crystal; symmetry; case; method; remark; result
rhombohedral SrAl2SnO6; R32; -; DFT (PBEsol); doubtful; hole mass (harmonic mean over directions) 2.236 m_e
trigonal WSSe; P-3m1; ε_[11-20] = -1%, uniaxial; DFT-LDA; -; hole mass (harmonic mean over directions) 0.784 m_e
SnF2Br2; Cmmm; +2.4% biaxial strain in the (010) plane; rVV10; doubtful; hole mass (harmonic mean over directions) 4.606 m_e
AlB5P6; Cm; -0.8% uniaxial strain along [100]; GFN1-xTB (tight binding); -; "hole mass (harmonic mean over directions) 0.235 m_e; energy relative to the unstrained cell 0.638 meV/atom; uniaxial stress, positive in tension -1.901 GPa"
Zn2GaAl3O8; R-3m; -; DFT (PBEsol); doubtful; hole mass (harmonic mean over directions) 0.822 m_e
Ca3AsCl3; Pm-3m; -; r2SCAN meta-GGA; -; hole mass (harmonic mean over directions) 0.445 m_e
PbFCl-type bismuth oxybromide; -; ε_biax = +1.6% in the (001) plane; r2SCAN meta-GGA; -; hole mass (harmonic mean over directions) 1.093 m_e
monoclinic SnWO5; Cc; at 6 gigapascals; DFT (PBEsol); doubtful; hole mass (harmonic mean over directions) 5.440 m_e